First-principles data

With GGA-PBEsol, we obtain for the (11-20) surface of Y3Sb2Te in P-3m1 (8.6 Å film) a surface formation energy of 1.06 J m⁻².

With HSE12, we obtain for MnCaCsCl6(100) in #5 (10.4 Å thick film) (remark: doubtful: it includes the strain energy of another functional's geometry) a surface formation energy of 0.14 J m⁻².

With PET-OMAD-S (machine-learned potential), we obtain for Ga2STe2(100) in #44 (6.2 Å thick film) a surface formation energy of 0.38 J m⁻².

With HSE06, we obtain for TaSr2RbO5(100) in #71 (8.0 Å thick film) a surface formation energy of 0.76 J m⁻².

Calculations on CoYGe2(001) in #63 (4.1 Å thick film) with GGA-PBEsol yield a surface formation energy of 1.36 J m⁻².

With r²SCAN, we obtain for VTa2C2(11-20) in #166 (9.2 Å thick film) a surface formation energy of 3.56 J m⁻².

Calculations on Al3CuNi2Y3(10-10) in #189 (6.0 Å thick film) with HSE06 (remark: doubtful: it includes the strain energy of another functional's geometry) yield a surface formation energy of 1.53 J m⁻².

Calculations on the (110) surface of Hf3Fe2In in P4/mmm (12.9 Å film) with GGA-PBEsol yield a surface formation energy of 1.89 J m⁻².

With EAM (force field), we obtain for Co3Fe2(0001) in #166 (10.1 Å thick film) (remark: not the ground state) a surface formation energy of 1.32 J m⁻².

With r²SCAN+SOC, we obtain for SnPb3S4(010) in #12 (6.2 Å thick film) (remark: doubtful: it includes the strain energy of another functional's geometry) a surface formation energy of 0.50 J m⁻².

Calculations on InPt4(100) in #87 (6.3 Å thick film) with r²SCAN+SOC (remark: doubtful: it includes the strain energy of another functional's geometry) yield a surface formation energy of 1.69 J m⁻².

With revTPSS, we obtain for CdK2SiTe4(100) in #121 (12.7 Å thick film) (remark: doubtful: it includes the strain energy of another functional's geometry) a surface formation energy of 0.17 J m⁻².

Calculations on the (100) surface of Rh3Sn4 in C2/m (12.5 Å film) with r²SCAN yield a surface formation energy of 1.54 J m⁻².

Calculations on GaZn2Ag(11-20) in #160 (8.7 Å thick film) with GGA-PBEsol yield a surface formation energy of 0.86 J m⁻².

With GGA-PBEsol, we obtain for Rh5Cr(10-10) in #189 (8.0 Å thick film) a surface formation energy of 3.10 J m⁻².

With PET-OMat-S (machine-learned potential), we obtain for the (100) surface of InGa3 in I4/mmm (6.1 Å film) a surface formation energy of 0.44 J m⁻².

With r²SCAN, we obtain for the (110) surface of W4Cr5 in I4/mmm (12.6 Å film) a surface formation energy of 3.23 J m⁻².

With HSE12, we obtain for Al3RhNb2(10-10) in #194 (13.5 Å thick film) (remark: doubtful: it includes the strain energy of another functional's geometry) a surface formation energy of 2.00 J m⁻².

With HSE06, we obtain for the (100) surface of Sr2HfTe4 in Pbam (8.2 Å film) a surface formation energy of 0.54 J m⁻².

Calculations on Pb6STe5(10-10) in #164 (7.8 Å thick film) with r²SCAN yield a surface formation energy of 0.35 J m⁻².

With r²SCAN, we obtain for In6Cu3Co(11-20) in #156 (4.5 Å thick film) a surface formation energy of 0.79 J m⁻².

With MACE-MPA-0 (machine-learned potential), we obtain for the (010) surface of LaRh6In5 in Cmmm (6.8 Å film) a surface formation energy of 1.12 J m⁻².

With BEEF-vdW, we obtain for SrSiV2O8(10-10) in #147 (9.2 Å thick film) (remark: doubtful: it includes the strain energy of another functional's geometry) a surface formation energy of 0.71 J m⁻².

With PET-OMat-S (machine-learned potential), we obtain for Al3Cu2Rh(11-20) in #164 (8.4 Å thick film) a surface formation energy of 1.23 J m⁻².